Calculated properties

crystal & space group & system & observed & theory & remark & ionization energy [eV] \\
\hline
ordered Si0.5Sn0.5 & Pnnm & (110) facet, 9.8 Å slab, dangling bonds saturated with H & - & r²SCAN & - & 4.9 \\
mercury selenide (HgSe) & Pmn2_1 & (100) facet, 7.9 Å thick & HgSe (F-43m): ionisation energy = 5.8 eV (photoelectric threshold) & PBEsol & doubtful: a label or description may not fit the structure that was computed & 5.1 \\
Ca2MgSe3 & Immm & (100) surface, 4.0 Å film & - & LDA & - & 5.1 \\
indium aluminum oxide (InAlO3) & Pnma & (100) facet, 10.5 Å thick & - & HISS+SOC & - & 8.3 \\
CdSnAsSb & R3m & (11-20) facet, 8.9 Å thick & - & r²SCAN & - & 4.9 \\
tin hafnium fluoride (Sn2HfF8) & - & neutral vacancy on the F sublattice (V_F) (site 3 of 3) in a sheet, periodic cell with 33 atoms & - & PBEsol & doubtful & 4.3 \\
anatase-type ZrO2 & I41/amd & (110) surface, 5.7 Å film & - & HSE06@PBE & - & 7.9 \\
SrO4Cl2 & - & neutral vacancy on the O sublattice (V_O) in a sheet, periodic cell with 28 atoms & - & PBEsol & doubtful & 5.0 \\
cesium rubidium calcium chloride (CsRbCaCl4) & - & film, in (100) orientation,, ca. 8 Å thick & - & PBEsol & - & 6.0 \\
ordered InTe0.5Se0.5 & P-3m1 & free-standing 2D crystal, 1L nanosheet & - & HSE06+D3 & doubtful & 5.9 \\
strontium gallium phosphide (SrGaP) & Pnma & (110) facet, 7.7 Å thick & - & r²SCAN & - & 3.1 \\
strontium tin sulfide (SrSnS2) & P2_1/m & (010) facet, 8.3 Å thick & - & EV93 & - & 4.1 \\
barium silver bismuth selenide (BaAgBiSe3) & P2_1/m & (010) facet, 6.4 Å thick & - & HSE06 & - & 5.0 \\
calcium tin sulfide (CaSn2S3) & I4/mmm & (110) facet, 8.6 Å thick & - & optB88-vdW & - & 4.2 \\
MgCdHg3Te5 & Imm2 & (010) surface, 4.6 Å film & - & r²SCAN & - & 5.5 \\
barium indium phosphide (BaInP) & Pnma & (100) facet, 3.8 Å thick & - & SG4 & - & 3.0 \\
ordered InP0.75Sb0.25 & - & film, in (11-20) orientation,, ~11 Å thick ({110} of the parent cubic lattice) & - & HSE12s & - & 5.2 \\
CoSeBr & C2/m & free-standing 2D crystal, 1L nanosheet & - & r2SCAN+rVV10 & - & 5.9 \\
LaCuO3 & Ama2 & (010) surface, 6.3 Å film & - & r²SCAN & - & 4.9 \\
hafnium tungsten oxide (HfWO4) & I4_1md & (110) facet, 9.6 Å thick & - & WC & - & 4.2 \\
rubidium silver fluoride (RbAgF2) & R-3m & (10-10) facet, 7.1 Å thick & - & r²SCAN & - & 5.2 \\
SrHI & - & S replacing I (S_I) in a sheet, 1 out of 8 & - & r2SCAN+rVV10 & doubtful & 6.8 \\
Hf3S4Se2 & P31m & free-standing 2D crystal, 3 monolayers & - & r2SCAN+D3(BJ) & doubtful & 6.3 \\
Na2CN2 & C2/m & (100) surface, 7.1 Å film & - & HSE06 & - & 4.6 \\
CBiO3 & R-3m & free-standing 2D crystal, 1L nanosheet & - & LDA & - & 5.9 \\
cesium sodium zinc sulfide (CsNaZnS2) & C2/c & (100) facet, 10.0 Å thick & - & r²SCAN & - & 4.7 \\
Sr2HgAsSb & Cmc2_1 & (110) facet, 8.8 Å thick & - & BLYP+D3 & - & 2.2 \\
KTlS & P21/m & (100) surface, 5.6 Å film & - & r2SCAN+SOC & - & 3.6 \\
magnesium lead sulfide (Mg2PbS3) & P-3m1 & (11-20) facet, 5.7 Å thick & - & PBEsol & - & 4.4 \\
calcium zirconium phosphide (CaZrP2) & R3m & (11-20) facet, 3.8 Å thick & - & SOGGA & - & 4.4 \\
anti-CdCl2-type Cs2O & - & (11-20) facet, 8.3 Å thick & - & r²SCAN & - & 2.0 \\
potassium zinc phosphide (KZnP) & P6_3/mmc & (11-20) facet, 6.1 Å thick & - & LDA & - & 4.2 \\